{"compound": "Pca2₁ Hf0.5Zr0.5O2 with Ga on 6.25% and Ta on 6.25% of the cation sites", "system": "stress-free, one SQS (Hf14Zr14Ga2Ta2O64), homogeneous switching, polar layers become spacers and spacers become polar", "method": "r²SCAN+rVV10", "remark": "not checked against measurements", "energy of the reversed state relative to the start, with the dopants left in place [meV per formula unit]": 9.0, "spontaneous polarization (half the charge switched along c) [μC/cm²]": 49.4}
{"compound": "polar orthorhombic (Pca21) Hf0.5Zr0.5O2 with Nb on 6.25% of the cation sites and N on 3.12% of the anion sites", "system": "stress-free, one quasi-random Hf15Zr15Nb2O62N2 cell, uniform polarization reversal with the polar and spacer layers swapping roles", "method": "r2SCAN", "remark": "not checked against measurements", "energy of the reversed state relative to the start, with the dopants left in place [meV per formula unit]": 2.1, "spontaneous polarization (half the charge switched along c) [μC/cm²]": 52.3}
{"compound": "polar orthorhombic (Pca21) ZrO2 with Sn on 6.25% of the cation sites", "system": "stress-free, one quasi-random Zr30Sn2O64 cell, uniform polarization reversal with the polar and spacer layers swapping roles", "method": "LDA", "remark": "not checked against measurements", "energy of the reversed state relative to the start, with the dopants left in place [meV per formula unit]": 0.0, "spontaneous polarization (half the charge switched along c) [μC/cm²]": 54.9}
{"compound": "polar Pca2₁ HfO2 containing Mg on 3.12% of cation sites together with compensating O-site vacancies on 1.56% of O sites", "system": "biaxially strained (-1%) (111) film, single Hf31MgO63 SQS, coherent polarization reversal by exchange of the polar and nonpolar spacer layers", "method": "PBEsol", "remark": "not checked against measurements", "energy of the reversed state relative to the start, with the dopants left in place [meV per formula unit]": 22.5, "spontaneous polarization (half the charge switched along c) [μC/cm²]": 53.1}
{"compound": "polar Pca2₁ ZrO2 containing Ca on 3.12% of cation sites together with compensating O-site vacancies on 1.56% of O sites", "system": "(001)-oriented film at +2% epitaxial strain, biaxial, one Zr31CaO63 special quasirandom structure, uniform switching through the t-phase", "method": "LDA", "remark": "not checked against measurements; the tetragonal structure is no minimum here, so the path may pass by others", "energy of the reversed state relative to the start, with the dopants left in place [meV per formula unit]": 9.9, "spontaneous polarization (half the charge switched along c) [μC/cm²]": 45.8}
{"compound": "polar orthorhombic (Pca21) Hf0.5Zr0.5O2 with Si on 3.12% of the cation sites", "system": "stress-free, one SQS (Zr16Hf15SiO64), homogeneous switching, polar layers become spacers and spacers become polar", "method": "r²SCAN+rVV10", "remark": "not checked against measurements", "energy of the reversed state relative to the start, with the dopants left in place [meV per formula unit]": 2.7, "spontaneous polarization (half the charge switched along c) [μC/cm²]": 50.2}
{"compound": "polar Pca2₁ ZrO2 containing Sr on 3.12% of cation sites together with compensating O-site vacancies on 1.56% of O sites", "system": "biaxially strained (+3%) (001) film, single Zr31SrO63 SQS, coherent polarization reversal by exchange of the polar and nonpolar spacer layers", "method": "LDA", "remark": "not checked against measurements", "energy of the reversed state relative to the start, with the dopants left in place [meV per formula unit]": 12.2, "spontaneous polarization (half the charge switched along c) [μC/cm²]": 41.9}
{"compound": "polar orthorhombic (Pca21) Hf0.5Zr0.5O2 with Ti on 6.25% of the cation sites", "system": "biaxially strained (+1%) (111) film, single Hf15Zr15Ti2O64 SQS, coherent polarization reversal by exchange of the polar and nonpolar spacer layers", "method": "r²SCAN+rVV10", "remark": "not checked against measurements", "energy of the reversed state relative to the start, with the dopants left in place [meV per formula unit]": 0.1, "spontaneous polarization (half the charge switched along c) [μC/cm²]": 49.3, "spontaneous polarization (normal to the film) [μC/cm²]": 28.5}
{"compound": "polar orthorhombic (Pca21) HfO2 with Si on 3.12% of the cation sites and uncompensated vacancies on 1.56% of the O sites", "system": "stress-free, one quasi-random Hf31SiO63 cell, uniform polarization reversal with the polar and spacer layers swapping roles", "method": "LDA", "remark": "not checked against measurements", "energy of the reversed state relative to the start, with the dopants left in place [meV per formula unit]": 27.3, "spontaneous polarization (half the charge switched along c) [μC/cm²]": 53.0}
{"compound": "Pca2₁ HfO2 with La on 3.12% and Nb on 3.12% of the cation sites", "system": "stress-free, one SQS (Hf30LaNbO64), homogeneous switching, polar layers become spacers and spacers become polar", "method": "LDA", "remark": "not checked against measurements", "energy of the reversed state relative to the start, with the dopants left in place [meV per formula unit]": 0.2, "spontaneous polarization (half the charge switched along c) [μC/cm²]": 56.1}
{"compound": "polar orthorhombic (Pca21) ZrO2 with Ti on 3.12% of the cation sites", "system": "stress-free, one SQS (Zr31TiO64), homogeneous switching, polar layers become spacers and spacers become polar", "method": "r²SCAN+rVV10", "remark": "not checked against measurements", "energy of the reversed state relative to the start, with the dopants left in place [meV per formula unit]": 0.0, "spontaneous polarization (half the charge switched along c) [μC/cm²]": 53.2}
{"compound": "Zr-doped polar orthorhombic (Pca2_1) HfO2 with Zr on 25% of cation sites, the dopants filling adjacent cation planes normal to the polar phase's c axis in turn", "system": "zero stress, Hf24Zr8O64 supercell, homogeneous switching with the polar and spacer layers exchanging roles", "method": "r²SCAN+rVV10", "remark": "not checked against measurements", "energy of the reversed state relative to the start, with the dopants left in place [meV per formula unit]": 0.0, "spontaneous polarization (half the charge switched along c) [μC/cm²]": 53.8}
{"compound": "polar orthorhombic (Pca21) ZrO2 with Y on 6.25% of the cation sites and Ta on 6.25% of the cation sites", "system": "(001) film at +2% biaxial strain, one quasi-random Zr28Y2Ta2O64 cell, uniform polarization reversal through the tetragonal structure", "method": "PBEsol", "remark": "not checked against measurements; the tetragonal structure is no minimum here, so the path may pass by others", "energy of the reversed state relative to the start, with the dopants left in place [meV per formula unit]": -3.6, "spontaneous polarization (half the charge switched along c) [μC/cm²]": 45.4}
{"compound": "Ge-doped polar orthorhombic (Pca2_1) Hf0.5Zr0.5O2 with Ge on 3.12% of the cation sites and uncompensated vacancies on 1.56% of the O sites", "system": "stress-free, one SQS (Zr16Hf15GeO63), homogeneous switching, polar layers become spacers and spacers become polar", "method": "r²SCAN+rVV10", "remark": "not checked against measurements", "energy of the reversed state relative to the start, with the dopants left in place [meV per formula unit]": 16.6, "spontaneous polarization (half the charge switched along c) [μC/cm²]": 49.1}
{"compound": "polar orthorhombic (Pca21) HfO2 with Ni on 9.38% of the cation sites and compensating vacancies on 4.69% of the O sites", "system": "stress-free, one quasi-random Hf29Ni3O61 cell, uniform polarization reversal through the tetragonal structure", "method": "PBEsol", "remark": "not checked against measurements; an electronic state is unsure", "energy of the reversed state relative to the start, with the dopants left in place [meV per formula unit]": 23.7}
{"compound": "polar orthorhombic (Pca21) HfO2 with Zr on 50% of the cation sites", "system": "stress-free, one SQS (Hf16Zr16O64), homogeneous switching, polar layers become spacers and spacers become polar", "method": "PBEsol", "remark": "not checked against measurements", "energy of the reversed state relative to the start, with the dopants left in place [meV per formula unit]": 0.1, "spontaneous polarization (half the charge switched along c) [μC/cm²]": 54.5}